Calculated properties

## surface step Al(Me-amd)(CH3)2(ads) → Al(Me-amd)(CH3)(ads) + CH3(ads) on the Al/Ru termination of RuAl(110), Me-amd: N,N'-dimethylacetamidinate
r²SCAN+rVV10//rev-vdW-DF2 results
remark: the same calculation in rev-vdW-DF2 missed its lab check; the slab's lower magnetic state isn't used
activation barrier from the adsorbed reactant: 0.29 eV
energy of the transition state relative to the gas-phase reactant: -2.18 eV

## gaseous BF3(py), name: trifluoro(pyridine)boron
binary-encounter-Bethe (BEB) theory on G0W0 levels//ωB97X-D3(BJ) results
remark: not checked against measurements
total electron-impact ionization cross section at 12 eV: 0.125 Å²
total electron-impact ionization cross section at 15 eV: 0.969 Å²
total electron-impact ionization cross section at 20 eV: 3.86 Å²
total electron-impact ionization cross section at 30 eV: 9.28 Å²
total electron-impact ionization cross section at 50 eV: 14.7 Å²
total electron-impact ionization cross section at 70 eV: 16.5 Å²